Computed values

compound & space group & system & theory & remark & result & observed \\
\hline
V5Cu & Cmmm & - & PBEsol & - & near-Fermi-level density of states (DOS, window half-width ≈ 0.2 eV) 1.034 states/eV per atom & - \\
ordered Zr$_{0.5}$Hf$_{0.5}$N & P-6m2, no. 187 & - & r2SCAN & - & near-Fermi-level density of states (DOS, window half-width ≈ 0.2 eV) 0.250 states/eV per atom & - \\
ordered Ga$_{0.2}$Al$_{0.8}$N & R3m, no. 160 & - & mTASK & - & orientationally averaged effective hole mass (harmonic average) 0.653 m_0 & - \\
Ge$_4$AsP$_3$Se$_4$ & P1, no. 1 & - & LDA & doubtful: it includes the strain energy of another functional's geometry & mixing energy relative to GeAsSe and GePSe in the C2/m structure 3.162 meV atom⁻¹ & - \\
HfNbCN & I4$_1$md, no. 109 & - & PBEsol & - & C$_{33}$ 592.2 GPa; C$_{44}$ 150.1 GPa; isotropic Poisson ratio (VRH) 0.227; isotropic aggregate V$_P$ 7.052 km/s; transverse elastic wave velocity in the polycrystal 4.191 km/s; θ$_D$ from elastic constants 615.7 K & - \\
SrCaZnS3 & C2/c & - & TASK & - & orientationally averaged effective hole mass (harmonic average) 0.787 m_0 & - \\
ZnTl$_2$SnSb$_4$ & I-42m, no. 121 & - & PBEsol & - & near-Fermi-level density of states (DOS, window half-width ≈ 0.2 eV) 0.074 states/eV per atom; VRH shear modulus G 18.76 GPa; modulus of elasticity (Hill average) 48.86 GPa; C$_{11}$ 57.36 GPa; C$_{12}$ 33.39 GPa; C$_{13}$ 32.74 GPa & - \\
CdZn$_2$S$_2$Te & Imm2, no. 44 & - & r2SCAN & - & volumetric mass density 4.974 g/cm³; mean NN distance 2.445 Å; cell parameter a 4.058 Å; unit-cell edge length b 4.120 Å; c lattice constant 17.37 Å; average distance from the Cd site to its 4 nearest neighbors 2.662 Å & - \\
ScY$_3$Ag$_2$ & P4/mmm, no. 123 & - & AM05 & - & enthalpy of formation -0.2 eV per atom & - \\
AlNiP & P63/mmc & - & BLYP & doubtful: it includes the strain energy of another functional's geometry & enthalpy of formation -0.2 eV per atom & - \\
MgCu$_2$SiSeTe$_3$ & Cm, no. 8 & biaxially strained by +1.5% in the (001) plane & HSE06 & - & cell parameter a 8.655 Å; unit-cell edge length b 8.696 Å; c lattice constant 7.103 Å; volumetric mass density 4.970 g/cm³; mean NN distance 2.477 Å; shortest Se–neighbor distance in the first coordination shell 2.323 Å & - \\
hcp Au & P6$_3$/mmc, no. 194 & +1% strain along the [11-20] axis, no transverse cell relaxation & LDA & - & near-Fermi-level density of states (DOS, window half-width ≈ 0.2 eV) 0.286 states/eV per atom; average v$_F$ 13.43 10⁵ m/s & - \\
Ga$_3$BN$_4$ & P-43m, no. 215 & - & PET-OMAD-S (machine-learned potential) & - & enthalpy of formation -0.6 eV per atom & - \\
Hf$_2$W & I4/mmm, no. 139 & - & PBEsol & - & lowest zone-centre optic mode frequency (negative when imaginary) 97.26 cm-1 & - \\
ordered Ge$_{0.8}$Sn$_{0.1}$Si$_{0.1}$ & Cm, no. 8 & - & PET-OMAD-S (machine-learned potential) & - & VRH shear modulus G 35.33 GPa; modulus of elasticity (Hill average) 89.04 GPa; highest phonon frequency at q = 0 for the cell used in the calculation 372.6 cm-1; mixing energy relative to Ge$_4$Si and Ge$_4$Sn in the C2/m structure 7.130 meV atom⁻¹; isotropic Poisson ratio (VRH) 0.260; hardness (Vickers, empirical estimate) 5.334 GPa & - \\
AuAsO$_4$ & C2/c, no. 15 & - & PBEsol & doubtful: it relaxed to a cell whose proportions differ from the given one's by over 8% & volume per atom 16 Å^3/atom & - \\
YSc2InN4 & I4/mmm & - & r2SCAN & doubtful: two programs disagree under PBEsol & orientationally averaged effective hole mass (harmonic average) 0.537 m_0 & - \\
Y$_4$AgAu$_3$Te$_2$ & Imm2, no. 44 & - & HSE06 & - & volume per atom 27 Å^3/atom & - \\
MgLaPtAu & R3m, no. 160 & - & LDA & - & near-Fermi-level density of states (DOS, window half-width ≈ 0.2 eV) 0.474 states/eV per atom; average v$_F$ 5.713 10⁵ m/s & - \\
CaYPt$_2$ & P4/mmm, no. 123 & +1.5% strain along the [001] axis, no transverse cell relaxation & HSE06 & doubtful & average v$_F$ 6.494 10⁵ m/s & - \\
CdSe & P4$_2$/mnm, no. 136 & in the unit cell of CdS & PBEsol+D3 & - & calculated band gap 1.0 eV & unstrained CdSe (wurtzite, P63mc): band gap 1.73 eV \\
rock-salt SnSb & Fm-3m, no. 225 & - & PBEsol & - & near-Fermi-level density of states (DOS, window half-width ≈ 0.4 eV) 0.430 states/eV per atom & - \\
MgMoCu$_2$ & P4/mmm, no. 123 & - & r2SCAN & - & near-Fermi-level density of states (DOS, window half-width ≈ 0.2 eV) 0.426 states/eV per atom; average v$_F$ 5.731 10⁵ m/s; VRH shear modulus G 61.22 GPa; modulus of elasticity (Hill average) 158.9 GPa; C$_{11}$ 210.7 GPa; C$_{12}$ 83.09 GPa & - \\
Sc$_3$GeSe$_2$ & Immm, no. 71 & - & HSE06 & - & θ$_D$ from elastic constants 411.7 K & - \\
Fr2MoOBr5 & I4mm & on the lattice of Fr2MoOCl5 & HISS & - & lowest zone-centre optic mode frequency (negative when imaginary) 19.79 cm-1 & - \\
Ta3NbNi4Ga4 & P-43m & - & PBEsol & - & VRH shear modulus G 95.24 GPa; modulus of elasticity (Hill average) 243.1 GPa; highest phonon frequency at q = 0 for the cell used in the calculation 283.7 cm-1; mixing energy relative to TaNiGa and NbNiGa in the F-43m structure -0.221 meV atom⁻¹; isotropic Poisson ratio (VRH) 0.276; isotropic aggregate V$_P$ 5.435 km/s & - \\
AuNCO & Cmcm, no. 63 & - & GW (G0W0@PBE) & - & calculated minimum direct band gap 2.167 eV & - \\
LiPS & P21/m & - & rSCAN & - & calculated band gap 0.0 eV & - \\
L12 CrCo$_3$ & - & - & r2SCAN & - & near-Fermi-level density of states (DOS, window half-width ≈ 0.2 eV) 1.097 states/eV per atom; average v$_F$ 2.919 10⁵ m/s; near-E$_F$ spin polarization -30.28 %; maximum local spin moment 1.379 μ_B & - \\
infinite-layer SrCuO2 & P4/mmm & +1.2% uniaxial strain along [110] & PBEsol & - & λ$_e$-ph 0.146; electron mean free path (EMFP) at 300 K 20.23 nm & - \\
ScAu2Zn & P4/mmm & - & PBEsol & - & near-Fermi-level density of states (DOS, window half-width ≈ 0.2 eV) 0.421 states/eV per atom; average v$_F$ 7.047 10⁵ m/s; VRH shear modulus G 31.90 GPa; modulus of elasticity (Hill average) 88.17 GPa; C$_{11}$ 143.9 GPa; C$_{12}$ 103.2 GPa & - \\
L12 TiPd$_3$ & - & -1.5% [111] uniaxial strain & MEAM (force field) & - & strain energy 2.105 meV atom⁻¹; tension-positive uniaxial stress -3.015 GPa & - \\